Simulation summary

1. tetragonal ZnHg2MgSe4 [No. 82], temperature: 300: Boltzmann equation in r²SCAN average lattice thermal conductivity at room temperature from the Boltzmann transport equation with r2SCAN 0.79 W/(m·K), smallest principal value of the lattice thermal conductivity tensor at room temperature from the Boltzmann transport equation with r²SCAN 0.78 W/(m·K), ratio of largest to smallest principal lattice thermal conductivity at room temperature from the phonon Boltzmann equation at the r²SCAN level 1.03, average phonon broadening relative to mode frequency at room temperature from the BTE with the r2SCAN functional 5.16 %, coherence fraction κC/(κP + κC) at room temperature from r2SCAN BTE calculations 13.12 %
2. orthorhombic InMg2AgS4 [No. 31], temperature: 300: Boltzmann equation in r²SCAN+rVV10 average lattice thermal conductivity at room temperature from the Boltzmann transport equation with r2SCAN 2.35 W/(m·K), smallest principal value of the lattice thermal conductivity tensor at room temperature from the Boltzmann transport equation with r²SCAN 1.98 W/(m·K), ratio of largest to smallest principal lattice thermal conductivity at room temperature from the phonon Boltzmann equation at the r²SCAN level 1.44, mean relative phonon linewidth at room temperature (dispersion-corrected r2SCAN) 2.3 %, coherence fraction κC/(κP + κC) at room temperature from r2SCAN BTE calculations 6.16 %
3. orthorhombic Al4SiC4 [No. 62], temperature: 300: Boltzmann equation in r²SCAN average lattice thermal conductivity at room temperature from the Boltzmann transport equation with r2SCAN 17.77 W/(m·K), smallest principal value of the lattice thermal conductivity tensor at room temperature from the Boltzmann transport equation with r²SCAN 16.55 W/(m·K), ratio of largest to smallest principal lattice thermal conductivity at room temperature from the phonon Boltzmann equation at the r²SCAN level 1.13, mean fractional phonon linewidth ⟨Γ/ω⟩ at room temperature from r²SCAN 1.8 %, wave-like tunneling fraction of the lattice thermal conductivity at room temperature calculated with r2SCAN 4.29 %
4. orthorhombic CdMg2Te3 [No. 44], temperature: 300: Boltzmann equation in r²SCAN+rVV10 average lattice thermal conductivity at room temperature from the Boltzmann transport equation with r2SCAN 5.39 W/(m·K), smallest principal value of the lattice thermal conductivity tensor at room temperature from r²SCAN with van der Waals interactions 5.00 W/(m·K), ratio of the largest to the smallest principal lattice thermal conductivity at room temperature in r2SCAN with van der Waals interactions 1.23, mean relative phonon linewidth at room temperature (dispersion-corrected r2SCAN) 1.2 %, coherence fraction κC/(κP + κC) at room temperature from r2SCAN BTE calculations 1.00 %
5. rhombohedral SnCa3Te4 [No. 166], temperature: 300: Boltzmann equation in r²SCAN average lattice thermal conductivity at room temperature from the Boltzmann transport equation with r2SCAN 2.08 W/(m·K), smallest principal value of the lattice thermal conductivity tensor at room temperature calculated with the r²SCAN functional 1.97 W/(m·K), ratio of largest to smallest principal lattice thermal conductivity at room temperature from the phonon Boltzmann equation at the r²SCAN level 1.08, average phonon broadening relative to mode frequency at room temperature from the BTE with the r2SCAN functional 2.67 %, coherence fraction κC/(κP + κC) at room temperature from r2SCAN BTE calculations 11.00 %
6. orthorhombic InMg2AgSe4 [No. 31], temperature: 300: Boltzmann equation in r²SCAN average lattice thermal conductivity at room temperature from the Boltzmann transport equation with r2SCAN 1.98 W/(m·K), smallest principal value of the lattice thermal conductivity tensor at room temperature calculated with the r²SCAN functional 1.75 W/(m·K), ratio of largest to smallest principal lattice thermal conductivity at room temperature from the phonon Boltzmann equation at the r²SCAN level 1.25, average phonon broadening relative to mode frequency at room temperature from the BTE with the r2SCAN functional 1.99 %, coherence fraction κC/(κP + κC) at room temperature from r2SCAN BTE calculations 5.06 %
7. orthorhombic CuGeAsTe [No. 29], temperature: 300: Boltzmann equation in r²SCAN+rVV10 (remark: without scattering by electrons) average lattice thermal conductivity at room temperature from the Boltzmann transport equation with r2SCAN 7.26 W/(m·K), smallest principal value of the lattice thermal conductivity tensor at room temperature from the Boltzmann transport equation with r²SCAN 6.94 W/(m·K), ratio of largest to smallest principal lattice thermal conductivity at room temperature from the phonon Boltzmann equation at the r²SCAN level 1.07
8. orthorhombic ordered Ga0.5Al0.5N [No. 33], temperature: 300: Boltzmann equation in r²SCAN average lattice thermal conductivity at room temperature from the Boltzmann transport equation with r2SCAN 110.19 W/(m·K), smallest principal value of the lattice thermal conductivity tensor at room temperature from the Boltzmann transport equation with r²SCAN 109.41 W/(m·K), ratio of largest to smallest principal lattice thermal conductivity at room temperature from the phonon Boltzmann equation at the r²SCAN level 1.01, average phonon broadening relative to mode frequency at room temperature from the BTE with the r2SCAN functional 0.32 %, coherence fraction κC/(κP + κC) at room temperature from r2SCAN BTE calculations 0.13 %
9. Ge2ON2 [Cmc21], temperature: 300, grain: 20: Boltzmann equation in r²SCAN average lattice thermal conductivity at room temperature from the Boltzmann transport equation with r2SCAN 42.17 W/(m·K), smallest principal value of the lattice thermal conductivity tensor at room temperature from the Boltzmann transport equation with r²SCAN 31.50 W/(m·K), ratio of largest to smallest principal lattice thermal conductivity at room temperature from the phonon Boltzmann equation at the r²SCAN level 1.58, average phonon broadening relative to mode frequency at room temperature from the BTE with the r2SCAN functional 0.63 %, coherence fraction κC/(κP + κC) at room temperature from r2SCAN BTE calculations 0.43 %, isotropically averaged lattice contribution to the thermal conductivity for a crystallite size of 20 nm at room temperature (DFT, r2SCAN) 7.54 W/(m·K)
10. chalcopyrite silver aluminum telluride, temperature: 300: Boltzmann equation in r²SCAN average lattice thermal conductivity at room temperature from the Boltzmann transport equation with r2SCAN 1.64 W/(m·K), smallest principal value of the lattice thermal conductivity tensor at room temperature from the Boltzmann transport equation with r²SCAN 1.58 W/(m·K), ratio of largest to smallest principal lattice thermal conductivity at room temperature from the phonon Boltzmann equation at the r²SCAN level 1.06, average phonon broadening relative to mode frequency at room temperature from the BTE with the r2SCAN functional 2.50 %, coherence fraction κC/(κP + κC) at room temperature from r2SCAN BTE calculations 5.00 %
11. tetragonal AlCu3Se4 [No. 121], temperature: 300, grain: 1: Boltzmann equation in r²SCAN (remark: without scattering by electrons; metallic, and in good metals electrons carry most of the heat; the lattice part leaves out scattering by electrons, so may be too high) average lattice thermal conductivity at room temperature from the Boltzmann transport equation with r2SCAN 10.69 W/(m·K), smallest principal value of the lattice thermal conductivity tensor at room temperature from the Boltzmann transport equation with r²SCAN 10.64 W/(m·K), ratio of largest to smallest principal lattice thermal conductivity at room temperature from the phonon Boltzmann equation at the r²SCAN level 1.02, orientationally averaged lattice thermal conductivity κ_lat for 1 nm grains at room temperature from the Boltzmann transport equation with r2SCAN 0.494 W/(m·K)
12. tetragonal AlMg2AgSe4 [No. 121]: Boltzmann equation in r²SCAN average lattice thermal conductivity at room temperature from the Boltzmann transport equation with r2SCAN 2.72 W/(m·K), smallest principal value of the lattice thermal conductivity tensor at room temperature from the Boltzmann transport equation with r²SCAN 2.67 W/(m·K), ratio of largest to smallest principal lattice thermal conductivity at room temperature from the phonon Boltzmann equation at the r²SCAN level 1.03, average phonon broadening relative to mode frequency at room temperature from the BTE with the r2SCAN functional 1.98 %, coherence fraction κC/(κP + κC) at room temperature from r2SCAN BTE calculations 3.71 %
13. BeP2 [I41/amd], temperature: 300: Boltzmann equation in r²SCAN+rVV10 (remark: without scattering by electrons) average lattice thermal conductivity at room temperature from the Boltzmann transport equation with r2SCAN 138.89 W/(m·K), smallest principal value of the lattice thermal conductivity tensor at room temperature from the Boltzmann transport equation with r²SCAN 90.95 W/(m·K), ratio of largest to smallest principal lattice thermal conductivity at room temperature from the phonon Boltzmann equation at the r²SCAN level 1.79
14. orthorhombic GaBeCuSe3 [No. 20], temperature: 300: Boltzmann equation in r²SCAN average lattice thermal conductivity at room temperature from the Boltzmann transport equation with r2SCAN 10.07 W/(m·K), smallest principal value of the lattice thermal conductivity tensor at room temperature calculated with the r²SCAN functional 8.99 W/(m·K), ratio of the largest to the smallest principal lattice thermal conductivity at room temperature calculated with r2SCAN 1.19, mean fractional phonon linewidth ⟨Γ/ω⟩ at room temperature from r²SCAN 1.2 %, coherence fraction κC/(κP + κC) at room temperature from r2SCAN BTE calculations 1.28 %
15. MgHgZn2S4 [I-4], temperature: 300, grain: 20: Boltzmann equation in r²SCAN average lattice thermal conductivity at room temperature from the Boltzmann transport equation with r2SCAN 3.25 W/(m·K), smallest principal value of the lattice thermal conductivity tensor at room temperature from the Boltzmann transport equation with r²SCAN 3.10 W/(m·K), ratio of largest to smallest principal lattice thermal conductivity at room temperature from the phonon Boltzmann equation at the r²SCAN level 1.07, average phonon broadening relative to mode frequency at room temperature from the BTE with the r2SCAN functional 1.92 %, coherence fraction κC/(κP + κC) at room temperature from r2SCAN BTE calculations 3.53 %, isotropically averaged lattice contribution to the thermal conductivity for a crystallite size of 20 nm at room temperature (DFT, r2SCAN) 1.11 W/(m·K)
16. monoclinic Ga4SrSe7 [No. 7], temperature: 300: Boltzmann equation in r²SCAN+rVV10 average lattice thermal conductivity at room temperature from the Boltzmann transport equation with r2SCAN 0.63 W/(m·K), smallest principal value of the lattice thermal conductivity tensor at room temperature from the Boltzmann transport equation with r²SCAN 0.51 W/(m·K), ratio of largest to smallest principal lattice thermal conductivity at room temperature from the phonon Boltzmann equation at the r²SCAN level 1.70, average phonon broadening relative to mode frequency at room temperature from the BTE with the r2SCAN functional 2.94 %, coherence fraction κC/(κP + κC) at room temperature from r2SCAN BTE calculations 27.69 %
17. monoclinic Mg5CaO6 [No. 12], temperature: 300: Boltzmann equation in r²SCAN average lattice thermal conductivity at room temperature from the Boltzmann transport equation with r2SCAN 14.28 W/(m·K), smallest principal value of the lattice thermal conductivity tensor at room temperature from the Boltzmann transport equation with r²SCAN 12.99 W/(m·K), ratio of largest to smallest principal lattice thermal conductivity at room temperature from the phonon Boltzmann equation at the r²SCAN level 1.18, average phonon broadening relative to mode frequency at room temperature from the BTE with the r2SCAN functional 1.27 %
18. Ga4SnSb2Te [I-4], temperature: 300: Boltzmann equation in r²SCAN+rVV10 average lattice thermal conductivity at room temperature from the Boltzmann transport equation with r2SCAN 12.98 W/(m·K), smallest principal value of the lattice thermal conductivity tensor at room temperature from the Boltzmann transport equation with r²SCAN 12.53 W/(m·K), ratio of largest to smallest principal lattice thermal conductivity at room temperature from the phonon Boltzmann equation at the r²SCAN level 1.05, average phonon broadening relative to mode frequency at room temperature from the BTE with the r2SCAN functional 0.79 %, coherence fraction κC/(κP + κC) at room temperature from r2SCAN BTE calculations 1.07 %
19. tetragonal AlMg2AgTe4 [No. 82], temperature: 300, grain: 20: Boltzmann equation in r²SCAN average lattice thermal conductivity at room temperature from the Boltzmann transport equation with r2SCAN 2.94 W/(m·K), smallest principal value of the lattice thermal conductivity tensor at room temperature from the Boltzmann transport equation with r²SCAN 2.63 W/(m·K), ratio of largest to smallest principal lattice thermal conductivity at room temperature from the phonon Boltzmann equation at the r²SCAN level 1.18, average phonon broadening relative to mode frequency at room temperature from the BTE with the r2SCAN functional 1.44 %, coherence fraction κC/(κP + κC) at room temperature from r2SCAN BTE calculations 2.43 %, isotropically averaged lattice contribution to the thermal conductivity for a crystallite size of 20 nm at room temperature (DFT, r2SCAN) 0.879 W/(m·K)
20. orthorhombic CdCu2SiSeS3 [No. 31], temperature: 300: Boltzmann equation in r²SCAN average lattice thermal conductivity at room temperature from the Boltzmann transport equation with r2SCAN 3.51 W/(m·K), smallest principal value of the lattice thermal conductivity tensor at room temperature from the Boltzmann transport equation with r²SCAN 2.90 W/(m·K), ratio of largest to smallest principal lattice thermal conductivity at room temperature from the phonon Boltzmann equation at the r²SCAN level 1.32, average phonon broadening relative to mode frequency at room temperature from the BTE with the r2SCAN functional 2.95 %, coherence fraction κC/(κP + κC) at room temperature from r2SCAN BTE calculations 3.13 %
21. tetragonal CdAg2SiTe4 [No. 82], temperature: 300: Boltzmann equation in r²SCAN average lattice thermal conductivity at room temperature from the Boltzmann transport equation with r2SCAN 1.02 W/(m·K), smallest principal value of the lattice thermal conductivity tensor at room temperature calculated with the r²SCAN functional 1.01 W/(m·K), ratio of the largest to the smallest principal lattice thermal conductivity at room temperature calculated with r2SCAN 1.01, mean fractional phonon linewidth ⟨Γ/ω⟩ at room temperature from r²SCAN 4.9 %, coherence fraction κC/(κP + κC) at room temperature from r2SCAN BTE calculations 8.96 %
22. tetragonal CdAg2GeSe4 [No. 82], temperature: 300: Boltzmann equation in r²SCAN average lattice thermal conductivity at room temperature from the Boltzmann transport equation with r2SCAN 0.44 W/(m·K), smallest principal value of the lattice thermal conductivity tensor at room temperature from the Boltzmann transport equation with r²SCAN 0.43 W/(m·K), ratio of largest to smallest principal lattice thermal conductivity at room temperature from the phonon Boltzmann equation at the r²SCAN level 1.10, average phonon broadening relative to mode frequency at room temperature from the BTE with the r2SCAN functional 7.96 %, coherence fraction κC/(κP + κC) at room temperature from r2SCAN BTE calculations 30.43 %
23. rhombohedral AlScCO [No. 166], temperature: 300: Boltzmann equation in r²SCAN average lattice thermal conductivity at room temperature from the Boltzmann transport equation with r2SCAN 18.27 W/(m·K), smallest principal value of the lattice thermal conductivity tensor at room temperature from the Boltzmann transport equation with r²SCAN 16.77 W/(m·K), ratio of largest to smallest principal lattice thermal conductivity at room temperature from the phonon Boltzmann equation at the r²SCAN level 1.13, average phonon broadening relative to mode frequency at room temperature from the BTE with the r2SCAN functional 1.71 %, coherence fraction κC/(κP + κC) at room temperature from r2SCAN BTE calculations 1.68 %
24. MgHgTe2 [I-42d], temperature: 300: Boltzmann equation in r²SCAN average lattice thermal conductivity at room temperature from the Boltzmann transport equation with r2SCAN 0.81 W/(m·K), smallest principal value of the lattice thermal conductivity tensor at room temperature from the Boltzmann transport equation with r²SCAN 0.80 W/(m·K), ratio of largest to smallest principal lattice thermal conductivity at room temperature from the phonon Boltzmann equation at the r²SCAN level 1.03, average phonon broadening relative to mode frequency at room temperature from the BTE with the r2SCAN functional 4.43 %, coherence fraction κC/(κP + κC) at room temperature from r2SCAN BTE calculations 10.26 %
25. Pt3Se4 [R-3m]: Boltzmann equation in r²SCAN+D4 (remark: without scattering by electrons; metallic, and in good metals electrons carry most of the heat; the lattice part leaves out scattering by electrons, so may be too high) average lattice thermal conductivity at room temperature from the Boltzmann transport equation with r2SCAN 18.73 W/(m·K), smallest principal value of the lattice thermal conductivity tensor at room temperature from the Boltzmann transport equation with r²SCAN 1.80 W/(m·K), ratio of the largest to the smallest principal lattice thermal conductivity at room temperature in r2SCAN with van der Waals interactions 15.1
26. Y3ScO6 [R3], temperature: 300: Boltzmann equation in r²SCAN+rVV10 average lattice thermal conductivity at room temperature from the Boltzmann transport equation with r2SCAN 9.56 W/(m·K), smallest principal value of the lattice thermal conductivity tensor at room temperature from the Boltzmann transport equation with r²SCAN 8.74 W/(m·K), ratio of largest to smallest principal lattice thermal conductivity at room temperature from the phonon Boltzmann equation at the r²SCAN level 1.14, average phonon broadening relative to mode frequency at room temperature from the BTE with the r2SCAN functional 1.70 %, coherence fraction κC/(κP + κC) at room temperature from r2SCAN BTE calculations 3.00 %
27. cubic Tc2TiSb [No. 225], temperature: 300: Boltzmann equation in r²SCAN (remark: without scattering by electrons; metallic, and in good metals electrons carry most of the heat; the lattice part leaves out scattering by electrons, so may be too high) average lattice thermal conductivity at room temperature from the Boltzmann transport equation with r2SCAN 24.33 W/(m·K), smallest principal value of the lattice thermal conductivity tensor at room temperature from the Boltzmann transport equation with r²SCAN 24.33 W/(m·K), ratio of largest to smallest principal lattice thermal conductivity at room temperature from the phonon Boltzmann equation at the r²SCAN level 1.00
28. rhombohedral ordered MgSe0.5S0.5 [No. 166], temperature: 300: Boltzmann equation in r²SCAN+rVV10 average lattice thermal conductivity at room temperature from the Boltzmann transport equation with r2SCAN 6.04 W/(m·K), smallest principal value of the lattice thermal conductivity tensor at room temperature from the Boltzmann transport equation with r²SCAN 6.01 W/(m·K), ratio of largest to smallest principal lattice thermal conductivity at room temperature from the phonon Boltzmann equation at the r²SCAN level 1.01, average phonon broadening relative to mode frequency at room temperature from the BTE with the r2SCAN functional 2.01 %, coherence fraction κC/(κP + κC) at room temperature from r2SCAN BTE calculations 3.29 %
29. orthorhombic SnHgS3 [No. 20], temperature: 300: Boltzmann equation in r²SCAN average lattice thermal conductivity at room temperature from the Boltzmann transport equation with r2SCAN 0.63 W/(m·K), smallest principal value of the lattice thermal conductivity tensor at room temperature calculated with the r²SCAN functional 0.53 W/(m·K), ratio of the largest to the smallest principal lattice thermal conductivity at room temperature calculated with r2SCAN 1.47, mean fractional phonon linewidth ⟨Γ/ω⟩ at room temperature from r²SCAN 3.8 %, coherence fraction κC/(κP + κC) at room temperature from r2SCAN BTE calculations 13.43 %
30. wurtzite magnesium telluride [No. 186], temperature: 300: Boltzmann equation in r²SCAN average lattice thermal conductivity at room temperature from the Boltzmann transport equation with r2SCAN 16.21 W/(m·K), smallest principal value of the lattice thermal conductivity tensor at room temperature from the Boltzmann transport equation with r²SCAN 15.09 W/(m·K), ratio of largest to smallest principal lattice thermal conductivity at room temperature from the phonon Boltzmann equation at the r²SCAN level 1.22, average phonon broadening relative to mode frequency at room temperature from the BTE with the r2SCAN functional 0.86 %, coherence fraction κC/(κP + κC) at room temperature from r2SCAN BTE calculations 0.18 %
31. monoclinic CdCu2SiTeSe3 [No. 8], temperature: 300, grain: 1: Boltzmann equation in r²SCAN+rVV10 average lattice thermal conductivity at room temperature from the Boltzmann transport equation with r2SCAN 3.26 W/(m·K), smallest principal value of the lattice thermal conductivity tensor at room temperature from the Boltzmann transport equation with r²SCAN 2.94 W/(m·K), ratio of largest to smallest principal lattice thermal conductivity at room temperature from the phonon Boltzmann equation at the r²SCAN level 1.18, average phonon broadening relative to mode frequency at room temperature from the BTE with the r2SCAN functional 3.17 %, coherence fraction κC/(κP + κC) at room temperature from r2SCAN BTE calculations 3.24 %, orientationally averaged lattice thermal conductivity κ_lat for 1 nm grains at room temperature from the Boltzmann transport equation with r2SCAN 0.306 W/(m·K)
32. In3GaO6 [R3], temperature: 300: Boltzmann equation in r²SCAN average lattice thermal conductivity at room temperature from the Boltzmann transport equation with r2SCAN 10.65 W/(m·K), smallest principal value of the lattice thermal conductivity tensor at room temperature from the Boltzmann transport equation with r²SCAN 10.40 W/(m·K), ratio of largest to smallest principal lattice thermal conductivity at room temperature from the phonon Boltzmann equation at the r²SCAN level 1.04, average phonon broadening relative to mode frequency at room temperature from the BTE with the r2SCAN functional 2.07 %, coherence fraction κC/(κP + κC) at room temperature from r2SCAN BTE calculations 3.34 %